DFT results

Formula & System & Theory & Shortest Ti-Mo distance [Å] & Bader charge of the Ti solute [e] & Expansion normal to the boundary, relative to the clean one [Å] \\
\hline
Ti-doped Σ9 (114)[1$\bar{1}$0] symmetric tilt grain boundary in bcc Mo & Mo-site substitution, solute areal density 1.19 nm⁻² & r²SCAN & 2.70 & 1.31 & 0.01 \\